Simulation summary

Cs2MoOF5, film, in (100) orientation,, ~10 Å thick ({110} of the parent cubic lattice), outermost F replaced by Br / r2SCAN / electron affinity 4.2 eV
Hf2ZrC2N in P-3m1, (10-10) surface, 8.4 Å film / r2SCAN / mean distance to the nearest neighbour 2.149 Å / distance between the film's outermost nuclei 7.152 Å / shortest distance between two atoms 2.058 Å
AlBNP in Pmc21, C substituting for N, 1 in 8 / HSE06 (remark: doubtful: it includes the strain energy of another functional's geometry) / substitution energy 2.9 eV
MgZnTe2 in I-42d / r²SCAN+rVV10 / calculated band gap 2.4 eV
CsNaPH in P3m1, (11-20) surface, 5.1 Å film / r²SCAN+D3(BJ) / ionization potential 1.8 eV
Nb2Ir2GaSb in I-42d / r2SCAN / energy of formation -0.7 eV per atom
ordered Ba2AuAs0.5P0.5 in P2/m, substitutional Cd on the Au site (Cd_Au) (site 1 of 2), substituted fraction x = 1/8 / r2SCAN / calculated widest gap near the Fermi level 0.664 eV / calculated gap between filled and empty levels 0.000 eV
TiV8Mo3 in P3m1, substitutional Ta on the vanadium site (Ta_V) (site 1 of 4), substituted fraction x = 1/24 / HSE06 / substitution energy 0.6 eV